r2SCAN+rVV10 predicts that tetragonal Ag<sub>2</sub>AlBSe<sub>4</sub> (space group I-4) has a crystallographic density D<sub>x</sub> of 5.48 g/cm3, an energy relative to competing phases of 33 meV atom⁻¹ and a crystal binding energy relative to isolated atoms of 3.80 eV atom⁻¹.
r2SCAN+rVV10 predicts that TaXe8I7F56 (space group I4) has a crystallographic density D<sub>x</sub> of 4.40 g/cm3, an energy relative to competing phases of 14 meV atom⁻¹ and a crystal binding energy relative to isolated atoms of 2.47 eV atom⁻¹.
r2SCAN predicts that tetragonal CaFe<sub>2</sub>P<sub>2</sub> (space group I4/mmm) has a crystallographic density D<sub>x</sub> of 4.42 g/cm3, an energy relative to competing phases of -48 meV atom⁻¹, a crystal binding energy relative to isolated atoms of 4.39 eV atom⁻¹ and a total density of states (TDOS) at E<sub>F</sub> of 0.11 per eV per atom.
r2SCAN predicts that monoclinic Ba<sub>3</sub>Ti<sub>3</sub>O<sub>8</sub> (space group C2/m) has a crystallographic density D<sub>x</sub> of 5.80 g/cm3, an energy relative to competing phases of 29 meV atom⁻¹, a crystal binding energy relative to isolated atoms of 6.30 eV atom⁻¹ and a total density of states (TDOS) at E<sub>F</sub> of 0.19 per eV per atom.
r2SCAN predicts that tetragonal Fe<sub>8</sub>Ni (space group I4/mmm) has a crystallographic density D<sub>x</sub> of 8.02 g/cm3, an energy relative to competing phases of -3 meV atom⁻¹, a crystal binding energy relative to isolated atoms of 4.71 eV atom⁻¹ and a total density of states (TDOS) at E<sub>F</sub> of 0.41 per eV per atom.
r2SCAN gives LaGa2Al2 (space group I4/mmm) (no spin) a crystallographic density D<sub>x</sub> of 5.44 g/cm3, a crystal binding energy relative to isolated atoms of 3.91 eV atom⁻¹ and a total density of states (TDOS) at E<sub>F</sub> of 0.451 per eV per atom.
r2SCAN gives orthorhombic U<sub>2</sub>Ru<sub>5</sub>In (space group Pbam) a crystallographic density D<sub>x</sub> of 13.75 g/cm3, an energy relative to competing phases of -3 meV atom⁻¹, a crystal binding energy relative to isolated atoms of 5.93 eV atom⁻¹ and a total density of states (TDOS) at E<sub>F</sub> of 0.70 per eV per atom.
r2SCAN gives tetragonal Ir<sub>2</sub>NiSi (space group I4/mcm) a crystallographic density D<sub>x</sub> of 15.10 g/cm3, an energy relative to competing phases of 5 meV atom⁻¹ and a total density of states (TDOS) at E<sub>F</sub> of 0.43 per eV per atom.
r2SCAN gives monoclinic CoNi<sub>3</sub>Si<sub>4</sub> (space group Pm) a crystallographic density D<sub>x</sub> of 6.11 g/cm3, an energy relative to competing phases of 8 meV atom⁻¹, a crystal binding energy relative to isolated atoms of 5.14 eV atom⁻¹ and a total density of states (TDOS) at E<sub>F</sub> of 0.25 per eV per atom.
r2SCAN predicts that triclinic La<sub>7</sub>Nb<sub>24</sub>VO<sub>72</sub> (space group P1) has a crystallographic density D<sub>x</sub> of 5.03 g/cm3, an energy relative to competing phases of 34 meV atom⁻¹ and a crystal binding energy relative to isolated atoms of 6.83 eV atom⁻¹.
r2SCAN+rVV10 predicts that triclinic MgZr(PO<sub>4</sub>)<sub>2</sub>·4H<sub>2</sub>O (space group P-1) has a crystallographic density D<sub>x</sub> of 2.73 g/cm3, an energy relative to competing phases of -10 meV atom⁻¹ and a crystal binding energy relative to isolated atoms of 4.87 eV atom⁻¹.
r2SCAN+rVV10 predicts that Cu2CdSnTe4 (space group I-42m) has a crystallographic density D<sub>x</sub> of 6.07 g/cm3, an energy relative to competing phases of 12 meV atom⁻¹ and a crystal binding energy relative to isolated atoms of 3.13 eV atom⁻¹. Experiment gives Cu2CdSnTe4 (I-42m) a density of 6.1318 g/cm³ (tetragonal, calculated from lattice parameters, X-ray diffraction).
r2SCAN gives alpha-SrCN<sub>2</sub> a crystallographic density D<sub>x</sub> of 3.18 g/cm3, an energy relative to competing phases of -416 meV atom⁻¹ and a crystal binding energy relative to isolated atoms of 5.73 eV atom⁻¹.
HSEsol gives monoclinic Zn<sub>8</sub>Ge<sub>8</sub>Sb<sub>15</sub>N (space group C2) a crystallographic density D<sub>x</sub> of 5.81 g/cm3 and an energy relative to competing phases of 85 meV atom⁻¹.
r2SCAN gives trigonal PbCu<sub>3</sub>S<sub>4</sub> (space group P3m1) a crystallographic density D<sub>x</sub> of 5.58 g/cm3, an energy relative to competing phases of 35 meV atom⁻¹, a crystal binding energy relative to isolated atoms of 3.64 eV atom⁻¹ and a total density of states (TDOS) at E<sub>F</sub> of 0.22 per eV per atom.
r2SCAN predicts that tetragonal Mn<sub>7</sub>ZnN<sub>2</sub> (space group P4/mmm) has a crystallographic density D<sub>x</sub> of 6.52 g/cm3, an energy relative to competing phases of -17 meV atom⁻¹, a crystal binding energy relative to isolated atoms of 3.72 eV atom⁻¹ and a total density of states (TDOS) at E<sub>F</sub> of 0.24 per eV per atom.